Formula  Case  Method  Remark  Isotropic Al-27 hyperfine coupling of the atom with the most spin (charge state +1) [MHz]
an O vacancy near the interface of amorphous Al2O3 on amorphous SiO2  5.4 Å into the amorphous Al2O3 from interface 2, at a site bonded to 2 Al  HSE  one site in one model; this method missed its lab check  830.9